Computed values

When Hf2ZrTa3Mn6 (space group Cmmm) is calculated with PBEsol+SOC, the net moment is 0.11 μB/atom. We ran SOGGA on Ce2O2S (space group P-3m1) and found that its net moment is 0.39 μB/atom. When Mn10PbSi (space group C2/m) is calculated with r2SCAN, the net moment is 3.06 μB/atom. When MnZn2CoSe4 (space group P-42m) (-0.75% uniaxial strain along [001]) is calculated with AM05, the net moment is 0.93 μB/atom. We ran r2SCAN on Co6LuScTi4 (space group I4/mmm) (P = 7.5 GPa) and found that its net moment is 0.35 μB/atom. When Ca2VO3 (space group Immm) (-0.8% uniaxial strain along [010]) is calculated with r2SCAN+D3(BJ), the net moment is 0.00 μB/atom. When CoF6Y (space group R-3) (lattice fixed to that of InCoF6) is calculated with LDA, the net moment is 0.50 μB/atom. We ran HSE06 on CrF6Y (space group R-3) (-3% (0001) biaxial strain) and found that its net moment is 0.38 μB/atom. When CoCrTa2 (space group Fm-3m) is calculated with r2SCAN, the net moment is 0.27 μB/atom. We ran AM05 on AuLiNi6Pt4 (space group I4/mmm) (lattice fixed to that of Pt4Pd6LiAu) and found that its net moment is 0.42 μB/atom. When Ba2CuNiO4 (space group C2/m) is calculated with TASK, the net moment is 0.12 μB/atom. When CoFeRhSi (space group F-43m) is calculated with r2SCAN+rVV10, the net moment is 1.40 μB/atom.